Within PBEsol on HSE06 geometries, Mo_i in monoclinic hafnia (charge -3, spin 1/2, about C1 symmetry, nucleus: Mo with 4 O at 2.10 to 2.23 Å and 6 Hf at 2.55 to 2.75 Å, part of the defect and with the most spin) (remark: not checked against measurements; this charge is never the stable one) is found to have a ⁹⁵Mo quadrupolar coupling constant CQ of -7.94 MHz.